1. amorphous Si0.66N0.34:H (6 at.% H, density 2.383 g/cm³): r2SCAN+rVV10 (remark: a learned potential made the glass) harmonic heat capacity at 100 K 0.235 J/(g K), harmonic heat capacity at 150 K 0.403 J/(g K), harmonic heat capacity at 200 K 0.542 J/(g K), harmonic heat capacity at 250 K 0.652 J/(g K), harmonic heat capacity at 300 K 0.738 J/(g K), harmonic heat capacity at 400 K 0.859 J/(g K)
2. amorphous Si0.65Mg0.35Ox: r2SCAN+rVV10 (remark: a learned potential made the glass) optical dielectric constant 2.43, static dielectric constant ε_0 5.96